Calculated properties

[evGW0@r²SCAN] Mg3CdHgSeTe4 [Cm]: computed Eg (direct) = 2.395 eV
[HSE06] Y5NiSe4 [I4/m]: volume per atom = 23.6 Å³ per atom
[PBEsol] Pt2Cu2Ga [R-3m, No. 166]: enthalpy of formation = -0.09 eV per atom
[PBEsol] Sc2TaNbO8 [Pnc2], -1.2% biaxial strain in the (001) plane: volume per atom = 11.3 Å³ per atom